* tetragonal TlYTe4 [I4/mcm, #140], start: r²SCAN, carriers: electrons: G0W0@r²SCAN smallest principal electron effective mass (G₀W₀) 0.30 m0, maximum eigenvalue of the G0W0 electron effective mass tensor 1.39 m0, assured electron density-of-states effective mass (G0W0) 1.59 m0, electron complexity factor (G0W0) 7.8, assured Nv*K* for electrons from one-shot GW 7.8